First-principles data

Task: estimate the transition-state theory on optB88-vdW//r2SCAN+rVV10 result for the reaction MoCl5 → MoCl4* + Cl* at a full inhibitor layer of 1,3-dimethylimidazol-2-ylidene (bound by IMe → C5H7N2* + ½ H2; 3.4 per nm²), less one molecule per cell, on clean tungsten (110) surface (surface cell area 1.48 nm², p = 10 Pa) (remark: not checked against measurements; an unconfirmed saddle; with estimated vibrations).
Answer: log10 of the net rate per site in s⁻¹, ignoring competing reactions (250 °C) 4.1, log10 of the net rate per site in s⁻¹, ignoring competing reactions (400 °C) 4.1 and log10 of the net rate per site in s⁻¹, ignoring competing reactions (550 °C) 4.0

Q: What does transition-state theory on rev-vdW-DF2//r2SCAN+rVV10 give for the reaction Ru(PhEt)(Et-chd) → Ru(PhEt)* + Et-chd* (Ru(PhEt)(Et-chd) = (1-ethyl-1,4-cyclohexadiene)(ethylbenzene)ruthenium) at a full inhibitor layer of butylphosphonic acid (bound by BuPO3H2 → PC4H10O3* + ½ H2; 5.6 per nm²), less one molecule per cell, on bare TiN(100) (1.78 nm² cell, gas at 10 Pa) (remark: not checked against measurements; a surface atom is drawn up, over an unknown barrier; from a constrained structure, not a true saddle; its electronic state is in doubt; the final products' energy is unknown; with estimated vibrations)?
A: The log10 of the net rate per site in s⁻¹, ignoring competing reactions (150 °C) is -101.6, the log10 of the net rate per site in s⁻¹, ignoring competing reactions (250 °C) is -82.5 and the log10 of the net rate per site in s⁻¹, ignoring competing reactions (350 °C) is -69.4.